DFT results

Crystal	Symmetry	System	Method	Remark	Isotropic hyperfine parameter a(⁶⁹Ga) [MHz]	Dipolar hyperfine coupling T(⁶⁹Ga) (A∥ = A_iso + 2T) [MHz]
wurtzite GaN	P63mc	Zn on Ga's site next to a vacancy of N, charge +1, spin 1/2, about Cs symmetry, nucleus: Ga with 4 N at 1.93 to 1.98 Å, 3.08 Å from the atom with the most spin, mean of 2 alike	DD-PBE0 on HSE06 geometries	this charge is never the stable one; rough, as it's sensitive to the k-mesh; the isotropic part lacks core polarization	31.0	1.88
beta-gallia	-	Ga-site vanadium, charge 0, spin 1, on the Ga site with 6 O at a mean 2.00 Å, about Cs symmetry, nucleus: Ga with 4 O at 1.83 to 1.86 Å, 3.34 Å from the atom with the most spin, mean of 2 alike	HSE06	the isotropic part lacks core polarization	20.7	1.15